Computed values

Calculations on a Ti atom (in Br3Ti; bonded to 3 Br, and to O and 2 Ru of the surface) of reacted TiBr4 (split into Br3Ti (on O and Ru) and Br (on Ru)) on Ru(0001), with a quarter layer of O in hcp hollows (2×2) (coverage 0.99 per nm²) with r²SCAN+rVV10 (remark: other products may be lower) yield a shortest bond length Ti-Br of 2.39 Å, a longest bond length Ti-Br of 2.75 Å, a bond length Ti-O (to the surface) of 1.71 Å, a shortest bond length Ti-Ru (to the surface) of 2.76 Å, a longest bond length Ti-Ru (to the surface) of 3.25 Å and a height above the adsorbate-free surface's top heavy atom of 1.3 Å.
Calculations on the reaction Rh(cod)(Cp)* → Rh(Cp)* + cod* on Rh(211) precovered with 7.3 CO per nm² (1.78 nm² cell, cod: 1,5-cyclooctadiene) with rev-vdW-DF2 (remark: this method missed its lab check on clean surfaces' barriers; an adsorbate's ring lies on the surface, and has nearly left its metal; the barrier may be far too high, as the path may not begin at the reactant's lowest pose; DFT didn't follow the whole path) yield an activation barrier from the adsorbed reactant of 1.12 eV.
With ωB97M-V/SMD//B3LYP-D4, we obtain for the aqueous oxidation of the Ge-Si bond of Ge(OH)3-SiH3 (a cluster model of SiGe) by HO2⁻ (3 further explicit waters, etchant at 1 mol/L, multistep oxidation) (remark: this method missed its lab check; ωB97M-V's barriers for Ge and SiGe are far above those from measured etch rates) a gas-phase electronic part of the Gibbs energy barrier at 25 °C of 114.7 kJ/mol, a continuum solvation part of the Gibbs energy barrier at 25 °C of -28.4 kJ/mol, a zero-point part of the Gibbs energy barrier at 25 °C of -6.5 kJ/mol, a thermal enthalpy part of the Gibbs energy barrier at 25 °C of 1.4 kJ/mol and an entropic (-TΔS) part of the Gibbs energy barrier at 25 °C of -2.0 kJ/mol.
With DFT-r2SCAN, we obtain for an O atom (bonded to 1 In and 3 Zn; 2.96 Å from the defect) at an O vacancy holding one H (charge +1; as H on metal; the missing O was bonded to 1 In and 3 Zn; nearest metals Zn at 1.8 Å, In at 2.1 Å, Zn at 2.5 Å, Zn at 2.6 Å and Zn at 2.9 Å) in amorphous In-Zn-O with In:Zn = 1:3 (remark: such values missed their lab check; a learned potential made the glass) a quadrupole coupling C_Q of ¹⁷O of 3.98 MHz and a field-gradient asymmetry η of 0.73.
Calculations on Si-N bond cleavage in Si(NH₂)₂(OH)-NH₂ (silicon nitride cluster model) by HO₂⁻ in water, O-O bond of HO₂⁻ retained (extra explicit waters: 3, etchant: 1 M, mechanism: associative) with ωB97M-V/C-PCM//B3LYP-D4 (remark: this method missed its lab check; ωB97M-V's Si-N barriers are far below those from measured etch rates) yield a Gibbs energy barrier at 25 °C (largest rise from the reactants or any minimum reached first) of 40.6 kJ/mol and a log10 of the Eyring rate per bond in s⁻¹ (25 °C, 1 mol/L of etchant) of 5.7.
Calculations on a defect pair of La substituting for Zr and W substituting for Hf in ordered Hf₀.₅Zr₀.₅O₂ in Pc, No. 7 (polar orthorhombic phase, Hf and Zr in alternate (001) planes, charge -2, spin 3/2, about C1 symmetry, nucleus: Zr with 7 O at 2.05 to 2.25 Å, 3.38 Å from the atom with the most spin) with r²SCAN on HSE06 geometries (remark: hardly checked against measurements for such a metal; the isotropic part lacks core polarization; in a test radical the isotropic part was over 25% off the all-electron value) yield an axial ⁹¹Zr hyperfine coupling b (A∥ = a + 2b) of 0.27 MHz.
Calculations on Y substituting for Ga at a c-type threading screw dislocation (TSD) in GaN in P6₃mc, No. 186 (pure screw, b = [0001] along its own line, minimum-energy core found, single defect in a cell 10.4 Å long along the line) with HSE06 on r²SCAN geometries (remark: the same calculation in r2SCAN missed its lab check in Si) yield a binding energy to the dislocation (positive if they attract, Fermi level 1.36 eV above the valence band) of 1.60 eV and a binding energy to the dislocation (positive if they attract, Fermi level 3.07 eV above the valence band) of 1.82 eV.
With optB86b-vdW on r²SCAN geometries, we obtain for Si impurity in NbC in Fm3̄m, No. 225 (element-rich limits at μ_i = μ_i(pure element) or where a vacancy formation energy reaches zero, other compounds neglected) (remark: not checked against measurements; this route is in doubt) an equilibrium activation energy of diffusion as an interstitial, from its most stable site (Nb-rich) of 6.89 eV and an equilibrium activation energy of diffusion as an interstitial, from its most stable site (C-rich) of 7.02 eV.
With rev-vdW-DF2, we obtain for the reaction Ru(tmm)(CO)3* → Ru(CH2C(CH)CH2)(CO)3* + H* on Al-terminated RuAl(100) precovered with 22.3 Ru per nm² (1.61 nm² cell, tmm: trimethylenemethane) (remark: this method missed its lab check on clean surfaces' barriers; the program warned about an electronic state; the search may have missed a lower arrangement of the layer; it binds differently on the clean surface) an energy of the transition state less that on the clean surface, both relative to the gas of -4.80 eV.
With r²SCAN ΔSCF on HSE06 geometries, we obtain for a Si atom (bonded to 4 O at 1.58 to 1.79 Å; 2.3 Å from the defect's centre; 6.2 Å into the amorphous SiO2 from the other interface) at an O vacancy (charge +2; 6.2 Å into the amorphous SiO2 from the interface) in a stack of monoclinic-phase (001) HfO₂ on top of a-SiO₂ (remark: atoms' shifts narrowly missed their lab check; one small model of the interface; includes a wider rearrangement of the stack; not converged with the cell's size; the frozen core made Si's shifts 12% too large in test molecules) a core-level Si 2p binding-energy shift (relative to the same atom without the defect) of 1.74 eV.
Calculations on the etch step (*N)2SiCl2 + HF(g) → (*N)SiCl2F + *NH (HF breaking the Si-N back bond; once the site has reacted with 1 HCl; the site also has a dative bond to *NH2) on (0001) surface of β-Si₃N₄ terminated by Cl (6.0 nm⁻²) and NH (6.0 nm⁻²) (1.50 nm² surface cell) with rev-vdW-DF2//r²SCAN+rVV10 (remark: r2SCAN+rVV10 missed its lab check on barriers; a barrierless path may exist; includes the relief of any strain from the step before; other bonds change too) yield a reverse barrier of 2.24 eV.
With DFT-r2SCAN, we obtain for a defect pair of substitutional In and substitutional In in Ge (at the measured lattice, charge 0, atom: Ge with 3 Ge at 2.43 to 2.46 Å and 1 In at 2.54 Å, 2.5 Å from the defect) a Bader charge of Ge (ground state) of -0.14 e and a change in the Bader charge of Ge (from the perfect crystal) of -0.14 e.
With DD-RSH-CAM, we obtain for Pd substituting for Al in ordered Ga₀.₇₅Al₀.₂₅P in P4̄3m, No. 215 (atomically ordered alloy) an emission width at 300 K (electron capture at charge 0) of 0.26 eV.
Calculations on gaseous W(C6H6)(CO)3 (name: (benzene)tricarbonyltungsten) with binary-encounter-Bethe (BEB) theory on G0W0 levels//ωB97X-D3(BJ) (remark: not checked against measurements) yield a total electron-impact ionization cross section at 50 eV of 28.2 Å², a total electron-impact ionization cross section at 70 eV of 29.9 Å², a total electron-impact ionization cross section at 100 eV of 29.3 Å², a total electron-impact ionization cross section at 200 eV of 23.6 Å², a total electron-impact ionization cross section at 500 eV of 14.1 Å² and a total electron-impact ionization cross section at 1000 eV of 8.58 Å².
Calculations on gaseous CMe4 (name: neopentane) with binary-encounter-Bethe (BEB) theory on G0W0 levels//ωB97X-D3(BJ) (remark: not checked against measurements) yield an electron energy at the peak of the ionization cross section of 73 eV.
Calculations on Hf₀.₅Zr₀.₅O₂:(La,W) in the polar Pca2₁ phase, on 6.25% and 3.12% of cation sites respectively (stress-free, single Zr₁₅Hf₁₄La₂WO₆₄ special quasirandom structure, lowest-barrier path found without constraints for polarization reversal in 32 formula units) with DFT-PBEsol (remark: not checked against measurements) yield a switching barrier of 22.5 meV per formula unit.
With HSE06 on r²SCAN geometries, we obtain for a hydroxyl's O at interstitial H (charge -1; with two electrons trapped on metals) in amorphous phase of In-Ga-Zn-O with 5:1:6 cation stoichiometry (remark: such values missed their lab check; a learned potential made the glass; most sites may ionize in a larger cell; some sites aren't minima in HSE06; most sites include a lasting rearrangement of the glass; most sites are probably less stable than at charge +1) a size of the quadrupole coupling C_Q of ¹⁷O (mean over the 8 sites where it's bonded to 1 In and 1 Zn) of 6.02 MHz and a size of the quadrupole coupling C_Q of ¹⁷O (mean over the 7 sites where it's bonded to 1 In and 2 Zn) of 5.48 MHz.
Calculations on off-center F on Co's site in CoSi2 in Fm-3m with DFT-r2SCAN (remark: not checked against measurements) yield a formation energy relative to that of F's most stable site (extreme Co-rich limit, where a native defect costs no energy) of 0.21 eV.
Calculations on Sb diffusion along the coincidence interface of Rh(111) with Al-terminated α-Al2O3(0001) (matched at 3:1 surface cells, rotated by 30°, Al2O3 strained by -2.2% and -2.2%) with DFT-PBEsol (remark: the same calculation in r2SCAN missed its lab check; an idealized interface; the cell's two interfaces act on each other across the thin layer) yield an energy of the substitutional Sb above the most stable state of Sb there of 0.00 eV and an energy of the pair of substitutional Sb and a vacancy on Rh sites above the most stable state of Sb there of 0.49 eV.
With LAK on r²SCAN geometries, we obtain for an O atom (bonded to 1 In and 2 Ga; 2.67 Å from the defect) at interstitial H (charge +1; as a hydroxyl; nearest metals Ga at 2.2 Å, Ga at 2.5 Å, In at 2.6 Å, Ga at 2.8 Å and Ga at 3.0 Å) in amorphous In-Ga-O with In:Ga = 1:5 (remark: such values missed their lab check; a learned potential made the glass) a quadrupole coupling C_Q of ¹⁷O of 4.14 MHz.
With r²SCAN+rVV10, we obtain for the etch step (*P)2(*PH)GaBr → the surface without it + GaBr(g) (GaBr leaving; once the site has reacted with 1 HBr) on clean GaP(110) surface (1.25 nm² surface cell) (remark: not checked against measurements) a reaction energy (to the separated products) of 3.33 eV and a desorption energy of the gaseous product of 1.32 eV.
With PBEsol on r²SCAN geometries, we obtain for O_N at the (111) CTB with a cation twin plane in ZrN in Fm3̄m, No. 225 (remark: not checked against measurements; the reference site may not be converged) a segregation energy (on the site nearest the fault plane, negative if bound) of -0.044 eV.
With rev-vdW-DF2//r²SCAN+rVV10, we obtain for the etch step CH3F(g) → CH3 (on 1 O) + F (on 1 Hf), with the surface's O-Hf formed, and Hf-O parted (CH3F breaking its C-F bond) on uncovered amorphous HfO₂ surface (1.19 nm² surface cell) (remark: not checked against measurements; one patch of a glass that a learned potential made) an adsorption energy before reaction (negative if bound) of -0.89 eV and a reaction energy (from the separated reactants to the product) of -1.73 eV.
With DFT-r2SCAN, we obtain for a Ga vacancy with added 2 H near the interface of Si3N4 on the polar faces of Al0.25Ga0.75N (3.2 Å into Al₀.₂₅Ga₀.₇₅N from its metal-face (0001) plane, which forms interface 1 with Si₃N₄) (remark: one site in one model; the same calculation in HSE06 missed its lab check) a transition level above valence band of Al0.25Ga0.75N (0/-1) of 1.00 eV.